Calculated properties

r²SCAN+rVV10 run on monolayer α-In2Se3, at -4% biaxial strain, uniform polarization reversal at fixed lattice, starting with the fourfold metal below and sixfold above, s is the path length over all atoms (remark: not checked against measurements) finished: height of the middle anion above the metals' mean at s = 5.47 Å = -0.38 Å